DFT results

| Crystal | Case | Functional | Remark | Ground-state IAO charge of Si [e] |
|---|---|---|---|---|
| SiO2 on (110) silicon | Si atom (bonded to 1 O at 1.68 Å and 3 Si at 2.30 to 2.33 Å; 3.9 Å from the defect's centre; 1.1 Å into the Si from the interface) at a Si vacancy (charge -1; spin moment 1 μB; 1.0 Å into the Si from the interface) in a stack | HSE06 | one small model of the interface | 0.46 |